Simulation summary

At the r2SCAN level, Li2Mo2NpO10 (P-1, #2) shows an E_above_hull of 0.0 meV atom⁻¹, an energy of cohesion of 5.59 eV atom⁻¹, a theoretical density of 4.44 g/cc and a formation energy per atom including spin-orbit coupling of -2.457 eV atom⁻¹.
According to r2SCAN+rVV10, BaIO4Tc (C2/m, #12) has a computed E_g^dir of 0.77 eV and a computed band-gap energy (incl. SOC) of 0.58 eV.
According to r2SCAN, Ga2Mg (P6/mmm, #191) has a number of electrons in occupied 4s states per Ga atom of 1.2, an occupied Ga 4s band center relative to the Fermi level of -6.21 eV, a number of electrons in occupied 4p states per Ga atom of 2.4 and an occupied Ga 4p band center relative to the Fermi level of -3.79 eV.
According to r2SCAN, L10 NiPd has a log-log slope of magnetic moment versus volume of 0.48 and a bulk modulus under hydrostatic loading of 192 GPa.
According to r2SCAN+rVV10 shifted to the HSE06 gap, Ba3CaS9U2 (P-3m1, #164) has a RI (long-wavelength limit) of 2.47, a high-frequency dielectric constant ε_∞ of 6.10, a n(589 nm) of 2.79, a birefringence in the long-wavelength limit of 0.004, a Δn(589 nm) of 0.052 and an energy at which direct absorption first reaches 1 per micrometre of 2.35 eV.
At the r2SCAN+rVV10 level, RbCrSnTe3 (P21/m) shows a mean atoms-in-molecules (AIM) basin volume for Rb of 30.3 Å3, a mean atoms-in-molecules (AIM) basin volume for Cr of 12.8 Å3, a mean atoms-in-molecules (AIM) basin volume for Sn of 26.4 Å3 and a mean atoms-in-molecules (AIM) basin volume for Te of 42.8 Å3.
According to r2SCAN, AgIn5O8 (F-43m, #216) has a C11 of 176 GPa, a C12 of 125 GPa and a C44 of 41.1 GPa.
At the r2SCAN level, Ag4BaMgZn2 (R-3m, #166) shows a magnitude of the Mg quadrupole coupling constant of 0.236 MHz, a highest NQR transition frequency for Mg of 0.071 MHz, a main component V_zz of the EFG tensor at Zn of 4.34 ×10²¹ V/m², an EFG asymmetry parameter η at the Zn site of 0.00, a magnitude of the Zn quadrupole coupling constant of 12.8 MHz and a highest NQR transition frequency for Zn of 3.84 MHz.
According to r2SCAN + SOC, Ba3Ge6N2O12 (P-3, #147) has a valence-band spin splitting Δ_v of 0.00 meV, a linear spin-splitting coefficient for holes of 0.00 eV Å, a conduction band spin-splitting energy of 0.00 meV and a spin-splitting coefficient α_CB of 0.00 eV Å.
According to r2SCAN+rVV10, In2LaSe4Y (P2/m, #10) has a shortest Y–Se distance of 2.88 Å, a shortest La–Se distance of 2.99 Å and a shortest In–Se distance of 3.23 Å.
At the r2SCAN level, As2C2TaTi3 (P3m1, #156) shows an unscreened Drude plasma energy of 3.20 eV, an unscreened plasma energy (minimum over polarisation directions) of 3.01 eV, a position of the lowest plasmon resonance of 21.08 eV, an absorptance averaged over the solar spectrum in the opaque limit of 47 %, a visible light transmission (VLT) through a 10 nm film of 27 % and an energy width ΔE of the hyperbolic window of 0.00 eV.
According to r2SCAN, Ca3Zn2Ge4 (C2/m) has a main component V_zz of the EFG tensor at Zn of 2.62 ×10²¹ V/m², an EFG asymmetry parameter η at the Zn site of 0.43, a magnitude of the Zn quadrupole coupling constant of 7.72 MHz and a highest NQR transition frequency for Zn of 2.24 MHz.
According to r2SCAN, Li2ClF (P4/nmm) has a shortest Li–F distance of 1.92 Å and a shortest Li–Cl distance of 2.53 Å.
According to r2SCAN, PdPt2Sb2 (R-3m, #166) has a C11 of 173 GPa, a C12 of 129 GPa, a C13 of 101 GPa, a C33 of 213 GPa, a C44 of 46.3 GPa and a C14 of 12.0 GPa.
At the r2SCAN+rVV10 level, CdCeCl6 (C2/m, #12) shows a conduction-band density-of-states effective mass of 46 m0, an effective conduction band density of states (300 K) of 7.9e+21 cm^-3, a splitting between the lowest and second-lowest conduction bands of 0.10 eV, a hole effective mass of 2.2 m0, an in-plane m_h* of 2.7 m0 and a valence-band density-of-states effective mass of 4.9 m0.
According to r2SCAN+U+rVV10, Br8Fe2KPd (Cm, #8) has an average electron effective mass of 3.10 m0.